DFT results

amorphous HfO$_{2}$ with 6.7 OH groups/nm², surface Hf atom (bonded to 6 O, and to Cl of the adsorbate; 3.3 Å below the adsorbate-free surface's top heavy atom) beside intact adsorbed SiMe3Cl, coverage 0.84 per nm²
functional: HSE06 ΔSCF on r2SCAN+rVV10 geometries
remark: its lab check passed, but had no case like this; one small patch, and a learned potential made the glass; less sure for a transition metal in a compound
core-level Hf 4f7/2 binding-energy shift (relative to the substrate's own line): 0.29 eV

α-cristobalite SiO2(101) with 4.9 single silanols per nm², Hf atom (in C6H19AlHfN3O2; bonded to O and 3 N) of the adsorbed product of the step Al-O-H* + Hf(NMe2)4 → Al-O-Hf(NMe2)3* + HNMe2 (earlier: AlMe3 monomer binds at O-H and loses Me as CH4, then H2O replaces the grafted group's Me with OH, releasing CH4 (twice)), coverage 0.61 per nm²
functional: r2SCAN ΔSCF on r2SCAN+rVV10 geometries
remark: not checked against measurements; the product may have lower forms; less sure for a transition metal in a compound
core-level Hf 4f7/2 binding-energy shift (relative to Hf bonded to 4 N in gaseous Hf(NMe2)4): 0.63 eV
initial-state part of the Hf 4f7/2 shift (relative to Hf bonded to 4 N in gaseous Hf(NMe2)4): 1.00 eV
final-state (screening) part of the Hf 4f7/2 shift (relative to Hf bonded to 4 N in gaseous Hf(NMe2)4): -0.37 eV